Within r²SCAN, the (010) surface of HfTiO4 (space group P21/m) (3.8 Å film) is found to have a VBM depth below vacuum of 7.9 eV.